compound & method & remark & real part of the refractive index at 633 nm \\
\hline
amorphous boron-nitrogen (65 at.% B and 35 at.% N, 2.482 g/cm3) & r2SCAN with HSE06's shift & a learned potential made the glass; this method failed a lab check: refractive index & 2.573 \\
amorphous H40Si30N20O10 at 2.362 g/cm³ & r2SCAN with HSE06's shift & a learned potential made the glass; this method failed a lab check: refractive index & 1.940 \\
a-In$_{24}$Ga$_{16}$O$_{60}$ & r2SCAN with HSE06's shift & a learned potential made the glass & 2.058 \\
a-Si$_{28.5}$La$_{9}$O$_{46.9}$N$_{15.6}$ & r2SCAN with HSE06's shift & a learned potential made the glass & 1.808 \\
amorphous Zn75Hf14In11 oxide & r2SCAN with HSE06's shift & a learned potential made the glass & 2.062 \\
amorphous N40B34Si16C10 at 3.008 g/cm³ & r2SCAN with HSE06's shift & a learned potential made the glass; this method failed a lab check: refractive index & 2.351 \\
a-Zn$_{35.6}$In$_{6}$Si$_{4.6}$O$_{53.8}$ & r2SCAN with HSE06's shift & a learned potential made the glass & 1.975 \\
amorphous silicon-nitrogen-oxygen (53 at.% Si, 40 at.% N and 7 at.% O, 2.881 g/cm3) & r2SCAN with HSE06's shift & a learned potential made the glass; this method failed a lab check: refractive index & 2.663 \\